DFT results

Compound & Space group & Functional & Remark & E$_{f}$ [eV/atom] \\
\hline
In$_{4}$NSbAs$_{2}$ & Pm & DFT-LDA & doubtful: it includes the strain energy of another functional's geometry & -0.02 \\